Calculated properties

crystal; symmetry; theory; remark; effective mass of electrons [mₑ]
monoclinic Mg4Ga2AsPN8; #6; DFT-LDA; -; 0.28
monoclinic Mo2S2SeTe; #8; SG4; doubtful; 0.63
cubic MgSnF6; #225; TM; -; 0.61
tetragonal Li2Be2PBi; #99; r²SCAN; -; 0.31
Ag2NaIrH6; Fm-3m; r²SCAN; -; 0.60
monoclinic K4SnGeSe2Te2; #6; GGA-PBEsol; -; 0.34
orthorhombic YSO; #64; HSE; -; 0.51
tetragonal Rb2GeF4Br2; #139; MVS; -; 0.67
Ca4Zr3O10; I4/mmm; HISS; -; 0.52
tetragonal CsNaHgSe2; #119; r²SCAN; -; 0.18
CuNiGe3O8; Cm; PBEsol+U; doubtful; 4.37
hexagonal RbAgS; #194; GGA-PBEsol; doubtful: the gap is so narrow that the bands may be inverted; 0.07
monoclinic RbCdIrBr4Cl2; #5; r²SCAN; -; 2.56
K2Li2PbO4; C2/m; rSCAN; -; 0.47
Ca4TaNbN6; C2; rVV10; -; 0.42
VPtGa; F-43m; GGA-PBEsol; doubtful: the gap is so narrow that the bands may be inverted; 0.15
monoclinic SrAl2O4; #11; MS1; doubtful; 1.20
MgCd3S2Te2; Cm; r²SCAN; -; 0.15
NaLaTe2; P-3m1; r²SCAN; -; 0.82
trigonal Ba2CdO3; #164; DFT-LDA; -; 0.33
triclinic RbAuSeSO8; #1; GGA-PBEsol; doubtful; 3.63
trigonal B6P2AsSb3; #156; TASK; -; 0.38
trigonal Sn2TeS6; #162; MS0; -; 0.62
ZnIn3PSe4; P1; r²SCAN; -; 0.14
Mg2CdZnSe4; P-4m2; GGA-PBEsol; -; 0.13
monoclinic NaSbO2; #15; TASK; -; 0.46
rhombohedral NaAlS2; #160; r²SCAN; -; 0.45
orthorhombic Ti2N2O; #36; HSE; -; 0.85
orthorhombic Ga6P3As2Sb; #25; r²SCAN; -; 0.10
monoclinic In2GaAlSb4; #8; r²SCAN; -; 0.03
trigonal SrSc2ZrO6; #164; r²SCAN; -; 1.10
triclinic Na2YAgI5Br; #1; GGA-PBEsol; doubtful; 1.17